m-HfO$_2$ (011) slab in vacuum (P21/c, 6 cation layers), uncovered surfaces
functional: r²SCAN+rVV10
remark: not checked against measurements
effective coordination number in cation layer 1 (counted from the surface, mean of both faces): 5.3
effective coordination number in cation layer 2 (counted from the surface, mean of both faces): 6.5
effective coordination number in cation layer 3 (counted from the surface, mean of both faces): 6.8

polar orthorhombic (Pca21) Hf0.5Zr0.5O2 with Al on 6.25% of the cation sites and compensating vacancies on 1.56% of the O sites, (001) film at +1% biaxial strain, one quasi-random Hf15Zr15Al2O63 cell
functional: r²SCAN+rVV10
remark: not checked against measurements
mean static permittivity (at fixed strain): 25.9
static permittivity normal to the film (at fixed strain): 29.6
mean optical permittivity: 4.78
static permittivity along the long axis a (at fixed strain): 20.5
static permittivity along b (at fixed strain): 27.7
static permittivity along the polar axis c (at fixed strain): 29.6

Co–Zn pair (neutral atoms, isolated), lowest state found, E(AB) − E(A) − E(B)
functional: scalar-relativistic ωB97M-V
remark: not checked against measurements
interaction energy (0.25 Å apart): 8538.8 eV
interaction energy (0.3 Å apart): 5534.3 eV
interaction energy (0.35 Å apart): 3796.4 eV
interaction energy (0.4 Å apart): 2583.6 eV
interaction energy (0.45 Å apart): 1769.7 eV
interaction energy (0.5 Å apart): 1244.2 eV

amorphous InZnO_x (In/Zn = 1/1), O atom (neighbours In at 1.97 Å (which has 5 O), In at 2.08 Å (6 O), In at 2.12 Å (6 O); 3.8 Å from the defect) at an O vacancy (charge +2; the missing O was bonded to 3 In and 1 Zn; nearest metals In at 2.1 Å, Zn at 2.5 Å, In at 2.6 Å, In at 2.6 Å and In at 3.5 Å)
functional: LAK with a full core hole on r²SCAN geometries
remark: such values missed their lab check; a learned potential made the glass; includes a lasting rearrangement of the glass
shift of the onset of the O K-edge absorption (relative to the same atom without the defect): -0.36 eV
shift of the centroid of the O K-edge absorption (relative to the same atom without the defect): 0.35 eV

Mo on Hf's site in free-standing monolayer 1T-HfS2
functional: r²SCAN+rVV10
remark: such values missed their lab check
transition level above valence band (+2/+1): -0.28 eV
transition level below conduction band (+2/+1): 1.91 eV
transition level relative to the vacuum level (+2/+1): -6.99 eV
transition level above valence band (+1/0): 0.14 eV
transition level below conduction band (+1/0): 1.48 eV
transition level relative to the vacuum level (+1/0): -6.56 eV

amorphous In-Ga oxide (In:Ga = 3:1), metal with a share of the trapped electrons at an O vacancy (charge 0)
functional: r2SCAN meta-GGA
remark: such values missed their lab check, which had only other elements; a learned potential made the glass; some sites may ionize in a larger cell; some sites aren't minima in HSE06; some sites include a lasting rearrangement of the glass
size of the quadrupole coupling C_Q of ¹¹⁵In (mean over the 5 sites where it's bonded to 5 O): 188 MHz

acac ligand fragmentation (acac* → CH$_3$CCHC(CH$_3$)O* + O*) on Mo(110), acac: acetylacetonate
functional: optB88-vdW//rev-vdW-DF2
remark: the same calculation in rev-vdW-DF2 missed its lab check
activation barrier from the adsorbed reactant: 0.42 eV

amorphous Al$_2$O$_3$ surface with an OH density of 7.2 nm⁻², reaction O-H* + Hf(NMe2)4 → O-Hf(NMe2)3* + HNMe2 (Hf(NMe2)4 = tetrakis(dimethylamido)hafnium) at a full inhibitor layer of butylphosphonic acid (bound by BuPO3H2 + OH* → PC4H10O3* + H2O; 5.4 per nm²), less one molecule per cell,, surface cell area 1.11 nm², p = 10 Pa
functional: transition-state theory on rev-vdW-DF2//r²SCAN+rVV10
remark: not checked against measurements; from a constrained structure, not a true saddle; one patch of a glass that a learned potential made; the reference layer relaxed to a lower form; the slab has a lower form; with estimated vibrations
log10 of the rate constant of the reaction from the adsorbed state in s⁻¹ (250 °C): -49.9

monoclinic ZrO2 [P21/c], As on O's site, charge +2, spin 1/2, on the O site with 3 Zr at a mean 2.09 Å, about C1 symmetry, nucleus: O with 4 Zr at 2.14 to 2.31 Å, 2.81 Å from the atom with the most spin
functional: PBEsol on HSE06 geometries
remark: this charge is never the stable one
isotropic ¹⁷O hyperfine coupling a: -14.4 MHz
axial ¹⁷O hyperfine coupling b (A∥ = a + 2b): -6.15 MHz
quadrupole coupling eQVzz/h of ¹⁷O: 0.69 MHz
net spin on the atom (in its Voronoi cell): 0.047 electrons

zinc oxide ZnO, nitrogen substitutional on oxygen adjacent to hydrogen in an interstitial position ($\mathrm{N_{O}}$–$\mathrm{H_{i}}$), q = 0
functional: r2SCAN meta-GGA
remark: such values missed their lab check, which had only other elements
initial-state Zn 2p binding-energy shift from the perfect crystal (mean over 3 atoms 2.0 Å from the defect's centre): 0.13 eV
initial-state Zn 2p binding-energy shift from the perfect crystal (one atom 2.5 Å from the defect's centre): 0.25 eV
initial-state Zn 2p binding-energy shift from the perfect crystal (mean over 3 atoms 3.2 Å from the defect's centre): 0.03 eV

N/Ir(111) with 1.3 N atoms nm⁻² adsorbed on the originally clean surface, removal of one surface atom as Ir(g), 0.76 nm² supercell
functional: RPBE//r²SCAN+rVV10
remark: not checked against measurements; an upper bound
removal energy (at the easiest site found, with any ligands taken from the surface): 8.02 eV

Si(111) with a full layer of H, one on each top Si atom, etch step (*Si)GeCl3 + HF(g) → *SiH + GeCl3F(g) (HF breaking the last Ge-Si back bond), 1.15 nm² supercell
functional: transition-state theory on ωB97M-V//r²SCAN+rVV10 with a CCSD(T) cluster correction
remark: r2SCAN+rVV10 missed its lab check on barriers
log10 of the rate of crossing the barrier in s⁻¹ (from the gas at 1 Torr, per free site, 25 °C): -38.1
log10 of the rate of crossing the barrier in s⁻¹ (from the gas at 1 Torr, per free site, 250 °C): -20.5
log10 of the rate of crossing the barrier in s⁻¹ (from the gas at 1 Torr, per free site, 600 °C): -11.1
log10 of the rate constant of crossing the barrier in s⁻¹ (from the adsorbed state, 25 °C): -32.1
log10 of the rate constant of crossing the barrier in s⁻¹ (from the adsorbed state, 250 °C): -13.4

gaseous CH3, name: methyl radical
functional: ωB97X-D3(BJ)
Hirshfeld charge on the C atom: -0.13 e
Hirshfeld charge on each H atom: 0.04 e
Hirshfeld spin population on the C atom: 0.84
Hirshfeld spin population on each H atom: 0.05

Sr adatom on suspended graphene with a V$_4$ vacancy (a C atom plus its three nearest neighbours)
functional: RPBE on r²SCAN+rVV10 geometries
remark: not checked against measurements; leaving the opening costs more
barrier to pass through the sheet from where it lands: 2.53 eV

AlCl(ads) on Al$_3$Ta(110) with Al termination
functional: RPBE//rev-vdW-DF2
remark: the same calculation in rev-vdW-DF2 missed its lab check; some starts fell apart, so it may be short-lived
adsorption energy (negative if bound): -1.16 eV
formation energy (against Al(s), HCl(g) and H2(g)): -0.82 eV

a-InGaZnO (In:Ga:Zn = 3:1:2), O atom (bonded to 3 In and 1 Ga; 3.18 Å from the defect) at an O vacancy holding one H (charge -1; as H on metal; the missing O was bonded to 1 In, 1 Ga and 2 Zn; nearest metals Zn at 1.9 Å, Ga at 1.9 Å, Zn at 2.4 Å, In at 3.2 Å and Ga at 3.4 Å)
functional: LAK on r²SCAN geometries
remark: such values missed their lab check; a learned potential made the glass; it may ionize in a larger cell; metals trap two of the electrons, and in HSE06 such forms are almost never as stable as charge +1
quadrupole coupling C_Q of ¹⁷O: -3.68 MHz